Computed values

one-shot HSE06 on r2SCAN+rVV10 orbitals and geometries gives an antipolar Pbca ZrO₂ (001) slab in vacuum (6 cation layers) (indexed using lattice constants 10.1 × 5.3 × 5.1 Å, uncoated, 1 V_O and 1 Zr-site Sr per lateral cell of 53 Å², dopants confined to the second cation plane from the top) (remark: the same calculation in r2SCAN+rVV10 missed its lab check; includes a lasting rearrangement of the host; the doped film is only metastable with the dopants in the middle; includes a rearrangement of a face with the dopants in the middle) a segregation energy relative to the film centre, negative if favourable of -1.227 eV per Sr.